Simulation summary

r2SCAN+D3(BJ) run on VZr2S4Te2 [Cm], two-dimensional (2D) nanosheet, N = 2 layers finished: magnetization M = 0.16 μB/atom
WC run on Sn2CaTe3 [P-3m1] finished: electron effective mass = 0.15 m0